Computed values

formula  space group  case  functional  remark  result
CoCp2 adsorbed on α-cristobalite SiO2(101) with 4.9 F per nm²  -  coverage 0.61 per nm², intact  r²SCAN+rVV10  -  distortion energy of the surface on adsorption 0.02 eV; E_def(adsorbate) 0.00 eV; interaction energy between the deformed adsorbate and the deformed surface -0.49 eV; E_ads,nl (nonlocal dispersion part of the adsorption energy) -0.35 eV
amorphous form of Ga2O3  -  O atom (bonded to 4 Ga at 1.91 to 2.23 Å), pristine, quenched model 8  LAK on r²SCAN geometries  such values missed their lab check; a learned potential made the glass  ¹⁷O quadrupolar coupling constant C_Q 2.12 MHz
SiC  P6_3mc  wurtzite, uniaxial tension along [2-1-10], all other stress components relaxed  r²SCAN  -  small-strain Young's modulus 512 GPa
gas-phase reaction [IrCl(cod)]2 → 2 IrCl(cod)  -  cod: 1,5-cyclooctadiene  PBE0-D3(BJ)  not checked against measurements  reaction enthalpy for dissociation at 298 K 255.4 kJ mol⁻¹
a Si vacancy near the interface of SiO2 on Si0.75Ge0.25(001) strained to Si  -  5.0 Å into the Si0.75Ge0.25 from interface 1, at a site bonded to 1 Ge + 3 Si, Fermi level at the VBM of Si0.75Ge0.25, against Si  r²SCAN  one site in one model; a nearby site is lower; a lower state of another sort isn't counted; not converged with the cell's size; not checked against measurements  formation energy (q = 0) 3.30 eV
monoclinic ZrO2  P21/c  Mg on Zr's site next to interstitial H, charge 0, spin 1/2, about C1 symmetry, nucleus: Zr with 7 O at 2.08 to 2.19 Å, 2.08 Å from the atom with the most spin  r²SCAN on HSE06 geometries  this charge is never the stable one  quadrupolar coupling constant of ⁹¹Zr -36.3 MHz; spin density integrated over the atom's Voronoi cell -0.019 electrons
aqueous conversion of [Ge(C2H3O2)2(OH)3]⁻ (trigonal bipyramidal, singlet, ligand bound by 2 carboxyl O) to [Ge(C2H3O2)2(OH)3(H2O)]⁻ (octahedral, singlet, ligand bound by 2 carboxyl O)  -  balanced by liquid water; ligand, in any protonation state: acetate  ωB97M-V/SMD//B3LYP-D4 with 12 explicit outer waters and a learned potential's vibrations  not checked against measurements; unsure by about 10 kJ/mol  standard-state Gibbs free energy change (25 °C) 21.0 kJ mol⁻¹
reaction Hf(cyclo[C(CH2)CHCHCHCH])(CH3O)(MeCp)(CH3)* → Hf(CH3O)(MeCp)(CH3)* + cyclo[C(CH2)CHCHCHCH]* on Si-terminated HfSi(210) (axes b < c < a)  -  -  r²SCAN+rVV10//rev-vdW-DF2  this method puts whole depositions too far uphill; an adsorbate's ring lies on the surface, and has nearly left its metal  energy of reaction with all species adsorbed separately -0.93 eV
interstitial O near the interface of amorphous Al2O3 on bixbyite In2O3(001)  -  0.0 Å into the amorphous Al2O3 from interface 2, bonded to 2 Al + 1 O at charge +2, bonded to 4 In at charge -2  HSE  one site in one model; a metastable level; this method missed its lab check  +1/0 transition level above the VBM of bixbyite In2O3 1.06 eV; transition level below conduction band of bixbyite In2O3 (+1/0) 1.54 eV; +1/0 CTL referenced to the VBM of amorphous Al2O3 0.59 eV; energy from the +1/0 transition level up to the amorphous Al2O3 CBM 4.85 eV
amorphous In-Ga-Zn oxide (In:Ga:Zn = 1:2:1)  -  O atom (bonded to 2 Ga and 1 Zn; 3.60 Å from the defect) at an O vacancy holding one H (charge -1; as H on metal; the missing O was bonded to 1 In, 1 Ga and 1 Zn; nearest metals Ga at 1.8 Å, Zn at 2.1 Å, In at 2.6 Å, Zn at 3.0 Å and Ga at 3.2 Å)  r²SCAN  not checked against measurements; a learned potential made the glass; it may ionize in a larger cell; metals trap two of the electrons, and in HSE06 such forms are almost never as stable as charge +1; without the cell's charged background, about 0.2 eV higher per unit of positive charge; with the core hole its sign may differ  initial-state O 1s core-level binding energy shift relative to the O average in the defect-free film 0.16 eV; O 1s binding energy shift in the initial-state approximation, relative to the same atom without the defect 0.01 eV
wurtzite AlN  -  vanadium substitutional on Al, spin-polarized, total moment 1 μB at charge state +1 and 2 μB at charge state 0  HSE  such energies were too low in their lab check  vertical PL energy, conduction band electron captured by the defect at q = +1 2.46 eV; vertical electron photoionization energy of the defect in charge state 0 4.11 eV; vertical emission energy for radiative hole capture at charge state 0 1.48 eV; vertical valence-band-to-defect transition energy, initial charge +1 3.13 eV
clean Mo(110) surface  -  band of the B-Cl stretch of Cl bonded to B and two Mo (mixed with the Mo-B stretch of B bonded to two Cl and three Mo; B-Cl stretch of Cl bonded to B and Mo; one mode per cell) at the reacting site after the step BCl3 → BCl2* + Cl*, 1.1 nm² surface cell  rev-vdW-DF2  not checked against measurements; the product may have lower forms  IR intensity per cell with the field normal to the surface 0.7 km/mol
wurtzite-type GaN with beryllium substituted on 25% and hafnium on 25% of the cation sites  -  cell relaxed to zero stress, single Ga24Be12Hf12N48 SQS, all units switched together via the layered hexagonal phase  LDA  the same calculation in r2SCAN+rVV10 missed its lab check; real films switch at far lower fields  forward intrinsic coercive field (maximum-slope estimate from the switching path) 23.9 MV/cm; intrinsic switching field from the maximum slope of the energy path, backward 20.0 MV/cm
gaseous CuMe2  -  name: dimethylcopper  G0W0@ωB97X-D3(BJ)//ωB97X-D3(BJ)  not checked against measurements  IE of occupied level 13, numbered from the top with degenerate levels merged 13.8 eV; IE of occupied level 14, numbered from the top with degenerate levels merged 13.9 eV; IE of occupied level 15, numbered from the top with degenerate levels merged 14.0 eV; IE of occupied level 16, numbered from the top with degenerate levels merged 21.6 eV; IE of occupied level 17, numbered from the top with degenerate levels merged 21.9 eV
In-Ga-Zn oxide (amorphous, 4:1:1 metal atomic ratio)  -  O atom (bonded to 4 In; 3.28 Å from the defect) at an O vacancy holding one H (charge -1; as H on metal; the missing O was bonded to 3 In and 1 Zn; nearest metals In at 1.9 Å, Zn at 2.2 Å, In at 2.3 Å, In at 2.5 Å and Ga at 3.2 Å)  LAK on r²SCAN geometries  such values missed their lab check; a learned potential made the glass; it may ionize in a larger cell; metals trap two of the electrons, and in HSE06 such forms are almost never as stable as charge +1  ¹⁷O quadrupolar coupling constant C_Q 2.42 MHz
amorphous In-Ga-Zn oxide (In:Ga:Zn = 1:4:1)  -  Ga atom (neighbours O at 1.81, 1.85 and 1.86 Å; H at 1.62 Å; nearest metal Ga at 2.95 Å; 1.62 Å from the defect) at an O vacancy holding two H (charge 0; as two H on metals; the missing O was bonded to 3 Ga and 1 Zn; nearest metals Ga at 1.7 Å, Ga at 2.0 Å, Ga at 2.4 Å, Zn at 2.7 Å and Ga at 3.5 Å)  r²SCAN ΔSCF  not checked against measurements; a learned potential made the glass  ΔEB(Ga 2p) with respect to the pristine-film Ga average -0.03 eV
adsorbate-free (111) surface of CoSi2 with Si/Co/Si as its top three atomic layers  -  surface Si atom (bonded to 3 Co and 2 Si, and to Cl and Nb of the adsorbate; level with the adsorbate-free surface's top heavy atom; one of 2 alike) beside reacted NbCl5 (split into Cl3Nb (on Co and Si) and 2 × Cl (on Si)), 0.91 nm⁻² coverage  r²SCAN on r²SCAN+rVV10 geometries  other products may be lower  net Bader charge of the silicon atom in the ground state 0.76 e; net Bader charge of the core-ionized silicon atom, core-hole charge included -0.13 e
complex between the products Ta(CH3O)4(HCHO) and OH of the gas-phase Ta(CH3O)5 + O abstraction reaction  -  triplet state  ωB97X-D3(BJ)  -  carbon–hydrogen distance for the bond that the reaction cleaves 2.54 Å; C–H Mayer BO (bond cleaved in the reaction) 0.05; O–H separation for the bond created by the reaction 0.97 Å; Mayer bond order of the O–H bond formed in the reaction 0.93
wurtzite ZnO  P6_3mc  Cu-Li pair (Cu_Zn–Li_i), charge 0, atom: Zn with 4 O at 1.93 to 2.06 Å and 1 Cu at 2.42 Å, 2.4 Å from the defect  r²SCAN ΔSCF  such values missed their lab check, which had only other elements  binding-energy shift of the Zn 2p photoemission peak from its position in the defect-free material 0.18 eV; initial-state Zn 2p binding-energy shift with respect to the pristine crystal 0.35 eV; final-state term of the Zn 2p CLS (referenced to the defect-free bulk) -0.17 eV
hydroxylated monoclinic HfO2(-111), with 2.3 terminal OH and 2.3 bridging OH per nm²  -  C atom (bonded to O and Co, and to O of the surface) of intact adsorbed Co(CO)3(NO), coverage 0.76 per nm²  r²SCAN ΔSCF on r²SCAN+rVV10 geometries  not checked against measurements; a bond of the surface opens  initial-state contribution to the C 1s core-level shift relative to C bonded to O and Co in gaseous Co(CO)3(NO) 0.27 eV
a-InGaO (In:Ga = 2:1)  -  O atom (bonded to 4 In; 3.42 Å from the defect) at an O vacancy (charge +2; the missing O was bonded to 3 In; nearest metals In at 2.2 Å, In at 2.3 Å, In at 2.5 Å, In at 3.4 Å and In at 3.4 Å)  HSE06 on r²SCAN geometries  such values missed their lab check; a learned potential made the glass  ¹⁷O quadrupolar coupling constant C_Q -2.50 MHz
reaction HF + ZrF3(OSi(OH)3) → Si(OH)4 + ZrF4 in aqueous solution  -  solutes in molecular (undissociated) form, 1 M in pure water, implicit solvation only  DLPNO-CCSD(T)/CBS//B3LYP-D4 plus ωB97M-V/SMD solvation  checked against only a few measurements; the continuum hydrates HF too weakly  ΔG at 25 °C -34.6 kJ mol⁻¹
W  Im-3m  suspended (110)-oriented film, 4.94 nm in thickness,, thickness of 22 atomic planes  PBEsol on rescaled r²SCAN geometries  not checked against measurements  energy per atom relative to the bulk crystal at 0 K 0.143 eV atom⁻¹; energy relative to bulk, normalised to the nominal surface area (T = 0 K) 3.58 J/m2
interstitial H near the interface of Al2O3 on In-terminated InAs(001)  -  2.1 Å into the InAs from interface 2, the lower cation-terminated (001) face of InAs against Al2O3, bonded to 1 As at charge +1, bonded to 1 In at charge -1, Fermi level at the VBM of InAs, against H2 molecules  HISS  one site in one model; includes a wider rearrangement of the stack; a charge may be bound only by the small cell; not checked against measurements  formation energy (q = 0) 0.82 eV
SnSSe on HfSe2 with the S plane at the interface (S-Sn-Se upward), AbC CbA stacking  -  stacking listed bottom to top, anions in uppercase, layers strained to a common in-plane lattice constant  optB86b-vdW  not checked against measurements; rough, as the gap is nearly or fully closed; sensitive to the choice of valence shells  ΔE vs. AbC AcB stacking 81.23 meV per unit cell; van der Waals gap (distance between facing atomic planes) 3.630 Å
solid Mo(C12H10N3)2(NtBu)2 (C12H10N3 has SMILES c1ccc(N=N[N-]c2ccccc2)cc1)  -  molecular crystal, space group P21/c, Z = 4 in the primitive cell  r²SCAN+rVV10//rev-vdW-DF2  the same calculation in rev-vdW-DF2 missed its lab check on differences between like compounds  static energy of sublimation ΔE_sub, phonons and molecular vibrations excluded 186.0 kJ mol⁻¹; ΔH_subl at 298 K (est., static energy less 2RT) 181.0 kJ mol⁻¹
β-Si3N4  -  Se substitutional on N, N site at Wyckoff 2c (3-fold axis), q = -1, without phonon–carrier scattering, defect density 1e20 cm⁻³, orientational average  HSE06 (partly with r²SCAN force constants) + T-matrix and Boltzmann transport  the same calculation in r2SCAN missed its lab check on dopants that give free carriers; the defect's scattering is probably a little low; may not be converged in the phonon mesh; this method makes the pure crystal's conductivity far too high  lattice thermal conductivity κL at room temperature including only the force-constant perturbation of the defect 107 W/(m·K)
hexagonal La2O3  -  Al-Ge pair (Al_La–Ge_La), C1-symmetric defect at the 4-fold O site, q = -3  PBEsol at r²SCAN's lattice  -  average Al–O bond length over 4 bonds to the defect Al 1.801 Å
a-InZnO (In:Zn = 1:2)  -  Zn atom (neighbours O at 1.89, 1.92, 1.99 and 2.03 Å; nearest metal Zn at 2.68 Å; 2.38 Å from the defect) at interstitial H (charge +1; as a hydroxyl; nearest metals Zn at 2.4 Å, Zn at 2.4 Å, Zn at 2.5 Å, Zn at 2.6 Å and In at 2.6 Å)  LAK on r²SCAN geometries  such values missed their lab check; a learned potential made the glass  ⁶⁷Zn NQCC (C_Q) -21.8 MHz; ηQ 0.79
hydrogen interstitial near the h-BN–1L WSe2 interface  -  ML WSe2, d = 0.5 Å from interface 2, coordinated by 1 N for q = +1 and by 1 B for q = -1  TASK  one site in one model; includes a wider rearrangement of the stack; not converged with the cell's size; the same calculation in HSE06 missed its lab check  trap energy above the valence band of 1L WSe2, +1/-1 transition 1.18 eV
hexagonal GaN  -  As-Fe pair (As_N–Fe_Ga), charge +2, spin 5/2, about Cs symmetry, nucleus: Ga with 4 N at 1.91 to 1.98 Å, 2.78 Å from the atom with the most spin  PBEsol on HSE06 geometries  a state with opposed spins is lower; not HSE06's ground state; not a gapped ground state in this method; the isotropic part lacks core polarization  ⁶⁹Ga isotropic hyperfine coupling 5.15 MHz; b(⁶⁹Ga) (axial hf term, A∥ = a + 2b) 0.83 MHz
reaction 5/2 HfSi(s) + SiHCl3(g) → 7/4 HfSi2(s) + 3/4 HfCl4(g) + 1/2 H2(g)  -  -  RPBE//rev-vdW-DF2  this method missed its lab check, putting depositions too far uphill  reaction energy without zero-point or thermal corrections -0.88 eV; Gibbs reaction energy at 200 °C, all gases at 1 bar each -1.08 eV; Gibbs reaction energy at 300 °C, all gases at 1 bar each -1.11 eV; Gibbs reaction energy at 400 °C, all gases at 1 bar each -1.15 eV